{"formula": "ordered InP0.125As0.875", "sg": "#121", "case": "neutral antisite phosphorus on the arsenic sublattice (site 2 of 3), pure-element reservoirs, 32-atom supercell", "xc": "SevenNet-l3i5 (machine-learned potential)", "formation enthalpy [eV]": -0.1}
{"formula": "eta-Hf3N2", "sg": "#166", "case": "neutral nitrogen interstitial, 35-atom simulation cell, N-rich chemical potentials", "xc": "GGA-PBEsol", "formation enthalpy [eV]": -3.4}
{"formula": "gamma-nickel", "case": "neutral nickel interstitial, pure-element reservoirs, 27-atom supercell", "xc": "DFT-LDA", "formation enthalpy [eV]": 6.1}
{"formula": "TiTaAl4", "sg": "Amm2", "case": "neutral Al vacancy (site 2 of 4), 36-atom cell, from the pure elements", "xc": "optB88-vdW", "remark": "doubtful: it includes the strain energy of another functional's geometry", "formation enthalpy [eV]": 1.4}
{"formula": "GeSb2Se4", "case": "neutral antimony monovacancy (site 1 of 2) in a sheet, pure-element reservoirs, 28-atom supercell", "xc": "PET-OMat-S (machine-learned potential)", "remark": "doubtful: it includes the strain energy of another functional's geometry", "formation enthalpy [eV]": 0.6}
{"formula": "Sc3InGa2N6", "sg": "P3m1", "case": "neutral Ga vacancy (site 1 of 2), 48-atom cell, from the pure elements", "xc": "PET-OMat-S+D3(BJ) (machine-learned potential)", "formation enthalpy [eV]": 5.2}
{"formula": "β-Si3N4", "sg": "P63/m", "case": "neutral Li interstitial, 28-atom cell, Si-rich", "xc": "DFT-LDA", "remark": "doubtful: it includes the strain energy of another functional's geometry", "formation enthalpy [eV]": 1.7}
{"formula": "Al4LiNa3O8", "sg": "#5", "case": "neutral sodium monovacancy (site 2 of 2), pure-element reservoirs, 32-atom supercell", "xc": "GGA-PBEsol", "formation enthalpy [eV]": 4.2}